amorphous SiO2 slab bearing 4.1 OH per square nanometer of surface, band of the O-H stretch of weakly hydrogen-bonded OH bonded to Si (one mode per cell) at the reacting site before the step O-H* + O-Ru(EtCp)* → (O)2Ru* + EtCpH (earlier: Ru(EtCp)(dmpd) binds at O-H and loses dmpd as Hdmpd; dmpd = 2,4-dimethylpentadienyl), 1.5 nm² cell
functional: DFT-PBEsol
remark: one small patch, and a learned potential made the glass
average bond length for the stretching mode: 0.979 Å